Task: estimate the HSE06 result for the point defect N_{O} in zircon-type ZrSiO4 (total magnetic moment 1 μB for q = +2 and 0 μB for q = +1, metastable configuration at q = +2) (remark: one charge is never the lowest (negative U); the same atoms are lower as another defect).
Answer: mass-weighted atomic displacement between the relaxed +2 and +1 charge states 2.06 amu^½ Å and maximum atomic displacement between charge states +2 and +1 0.20 Å

Task: estimate the DD-r2SCAN result for the point defect N_{O} in theta-Al2O3 (O site in a shell of 3 Al, mean radius 1.83 Å, charge states +3 and +2 with net moments of 0 μB and 1 μB respectively) (remark: it has rearranged away from the named sites; the same atoms are lower as another defect).
Answer: mass-weighted atomic displacement between the relaxed +3 and +2 charge states 4.63 amu^½ Å and maximum atomic displacement between charge states +3 and +2 0.70 Å